Computed values

Compound	Symmetry	Theory	Net moment [μB per atom]
orthorhombic Cd₂Ge₂AsP₃	P222₁	DFT (r2SCAN)	0.00
orthorhombic Pt₂MgBaO₆	Cmcm	DFT (r2SCAN)	0.00